Computed values

1. NaCl (sodium chloride), slab cut parallel to the (001) plane, thickness: approx. 14 Å: HSE06@PBE E_vac − E_CBM 1.35 eV
2. (010)-oriented K3Na2Cl5 surface (Immm), 9.1 Å thick layer: GGA-PBEsol E_vac − E_CBM 1.35 eV
3. (010)-oriented M'-lutetium tantalate surface (P2/c), 5.4 Å thick layer: GGA-PBEsol E_vac − E_CBM 3.17 eV
4. (10-10)-oriented Mg2CdZn3O6 surface (P31m), 9.9 Å thick layer: DFT-LDA E_vac − E_CBM 4.19 eV
5. (11-20)-oriented MgZnO2 surface (R3m), 4.9 Å thick layer: HSE06@PBE E_vac − E_CBM 3.16 eV
6. H2Al2S3O, ultrathin sheet: GGA-PBEsol (remark: doubtful) E_vac − E_CBM 3.05 eV
7. Sr2AgAuBi2 (P-6m2), (11-20) surface, 4.9 Å film: PBE+D3(BJ) E_vac − E_CBM 3.20 eV
8. (100)-oriented Al5P3As2 surface (Imm2), 7.9 Å thick layer: rSCAN E_vac − E_CBM 4.33 eV
9. (010)-oriented NbVO5 surface (Cm), 9.2 Å thick layer: GGA-PBE E_vac − E_CBM 4.82 eV
10. (11-20)-oriented Li2SbNbO6 surface (R-3), 7.8 Å thick layer: GGA-PBE E_vac − E_CBM 5.00 eV
11. Ga2AlSb3 (Imm2), (100) surface, 8.7 Å film: TPSS E_vac − E_CBM 3.92 eV
12. (110)-oriented chalcopyrite copper gallium diselenide surface, 10.0 Å thick layer: r2SCAN+D3(BJ) E_vac − E_CBM 4.18 eV [measured: CuGaSe2 (I-42d): electron affinity = 4 eV]
13. Bi2Sb2Se3Te3, neutral Te-on-Se antisite (next to 1 Bi and 2 Sb) in a sheet, 20-atom cell: HSE06@PBE (remark: doubtful) E_vac − E_CBM 4.56 eV
14. (11-20)-oriented NaBeAs surface (P63/mmc), 7.6 Å thick layer: BLYP E_vac − E_CBM 2.75 eV
15. (10-10)-oriented wurtzite aluminum nitride surface (P63mc), 5.4 Å thick layer: GGA-PBE E_vac − E_CBM 3.12 eV [measured: AlN (wurtzite, P63mc): electron affinity = 1.9 eV (298 K)]
16. (100)-oriented WRuO4 surface (P-421m), 4.8 Å thick layer: GGA-PBEsol E_vac − E_CBM 4.99 eV
17. MgI2 (magnesium iodide), point defect Cl_I in a sheet, substitution level 1/24: GGA-PBEsol E_vac − E_CBM 2.72 eV
18. Sb2Te3 (antimony telluride) (Pnma), ultrathin sheet, 2-layer-thick film: PBE+D3(BJ) E_vac − E_CBM 4.05 eV
19. CdIn4As4S (R3m), (11-20) surface, 4.3 Å film: GGA-PBE E_vac − E_CBM 3.65 eV
20. (110)-oriented indium antimonide-I surface, 6.9 Å thick layer: GGA-PBEsol E_vac − E_CBM 4.50 eV [measured: electron affinity = 4.59 eV (single crystal, (110) face, photoelectric threshold minus gap)]
21. (11-20)-oriented Ga2Al3As5 surface (R3m), 8.1 Å thick layer: LAK E_vac − E_CBM 3.92 eV
22. WSTe (P-3m1), ultrathin sheet, 5-layer-thick film: HSE06@PBE (remark: doubtful) E_vac − E_CBM 4.46 eV
23. rutile TiO2 (P42/mnm), (100) surface, 11.5 Å film: HSEsol E_vac − E_CBM 5.13 eV [measured: TiO2 (rutile, P42/mnm): electron affinity = 4 eV]
24. (001)-oriented anti-PbCl2-type cesium selenide surface, 5.3 Å thick layer: DFT-LDA E_vac − E_CBM 1.27 eV